Calculated properties

AlAuSc (space group P-62c)
functional: HSE06 hybrid DFT
ΔH_f: -0.83 eV/atom